Computed values

formula, symmetry, method, remark, highest zone-center phonon [cm⁻¹]
GaAlAsSb, P3m1, PET-OMat-S (machine-learned potential), without LO-TO splitting, 312
MnFePtNi9, P4mm, SevenNet-0 (machine-learned potential), without LO-TO splitting, 272
SnCdHgSe3, P3m1, DFT (PBEsol), without LO-TO splitting, 179
TaTiN2, Imm2, PET-OMat-S (machine-learned potential), without LO-TO splitting, 595
Cd6As3Sb, R-3m, MACE-MPA-0 (machine-learned potential), without LO-TO splitting, 156
LaAgTi2O6, P4/mmm, MACE-MPA-0 (machine-learned potential), without LO-TO splitting, 731
NaLaZr2O6, P4/mmm, SevenNet-l3i5 (machine-learned potential), without LO-TO splitting, 739
Nb2N3, P-3m1, DFT (PBEsol), without LO-TO splitting, 1099